Simulation summary

clean Pt(111), reaction Hf(MeCp)2Me2 → Hf(MeCp)2Me* + Me* (Hf(MeCp)2Me2 = dimethylbis(methylcyclopentadienyl)hafnium), cell footprint 1.07 nm² | r²SCAN+rVV10 (remark: its electronic state is in doubt) | Bader partial charge on the reacting Pt atom in the transition-state structure: 0.03 e | Bader partial charge on the reacting Hf atom in the transition-state structure: 2.11 e | Bader partial charge on the reacting C atom in the transition-state structure: -0.23 e